Computed values

compound; symmetry; system; method; result; expt.
SnMgLa2O6; P21/c, No. 14; -; r²SCAN; "ρ_calc 6.61 g/cm³; energy above the lowest-energy combination of other phases -13 meV per atom; cohesive energy Ec 6.06 eV atom⁻¹"; -
VCd7Hg8Te8S8; P1, No. 1; -; r2SCAN+rVV10; "ρ_calc 6.56 g/cm³; energy above the lowest-energy combination of other phases 134 meV per atom; cohesive energy Ec 2.40 eV atom⁻¹"; -
RuMgLaSrO6; P21, No. 4; -; r²SCAN; "ρ_calc 6.07 g/cm³; energy above the lowest-energy combination of other phases -26 meV per atom; cohesive energy Ec 5.77 eV atom⁻¹"; -
SnCdSbAs; Cc, No. 9; -; r²SCAN; "ρ_calc 5.63 g/cm³; energy above the lowest-energy combination of other phases 11 meV per atom; cohesive energy Ec 2.57 eV atom⁻¹; electronic DOS g(EF) 0.00 per eV per atom"; -
TaMo6; I4/mmm; -; r²SCAN; "ρ_calc 11.27 g/cm³; energy above the lowest-energy combination of other phases 0 meV per atom; cohesive energy Ec 6.05 eV atom⁻¹; electronic DOS g(EF) 0.39 per eV per atom"; -
Mo8Ga7CoO32; Fmm2, No. 42; -; r2SCAN+U; "ρ_calc 6.00 g/cm³; energy above the lowest-energy combination of other phases 37 meV per atom"; -
α-quartz germanium oxide; P3121, No. 152; spin polarization neglected; r2SCAN+rVV10; "ρ_calc 4.39 g/cm³; cohesive energy Ec 5.05 eV atom⁻¹"; GeO2 (hexagonal, P3121): density 4.25 g/cm³ (298 K), cohesive energy 4.9094 eV per atom (0 K)
Ru2LaGe2; I4/mmm, No. 139; -; r²SCAN; "ρ_calc 8.58 g/cm³; energy above the lowest-energy combination of other phases -129 meV per atom; cohesive energy Ec 5.59 eV atom⁻¹; electronic DOS g(EF) 0.38 per eV per atom"; -